Simulation summary

- the coincidence interface of C54 TiSi2(001) with Ti-terminated TiN(111), matched at 7:19 surface cells, rotated by 4.2°, TiN strained by -3.1% and -3.6%, with a the shortest axis and c the longest: DFT (r2SCAN) (remark: an idealized interface; the partner is strained, as a thick film wouldn't be; the interface was relaxed in a higher electronic state) closest Si-N contact distance between the two sides of the interface 3.43 angstrom, closest Si-Ti contact distance between the two sides of the interface 2.47 angstrom, closest Ti-N contact distance between the two sides of the interface 3.65 angstrom, shortest Ti-Ti distance across the interface 2.58 Å